{"formula": "RhPt6Cu", "sg": "P4/mmm", "xc": "r2SCAN + SOC", "orbital moments (spins along c, Rh) [μB]": -0.023, "orbital moments (spins along c, Cu) [μB]": -0.016, "orbital moments (spins along [110], Rh) [μB]": 0.025, "orbital moments (spins along [110], Cu) [μB]": -0.010}